First-principles data

Formula  Symmetry  Method  Remark  Result
triclinic CaNbO4  P-1, No. 2  MACE-MPA-0 (machine-learned potential)  without LO-TO splitting  ω_max(Γ) 882 cm^-1
trigonal BeZnSeTe  P3m1, No. 156  DFT-PBEsol  -  direction-averaged optical dielectric constant 7.430; long-wavelength refractive index n∞ averaged over polarisation directions 2.726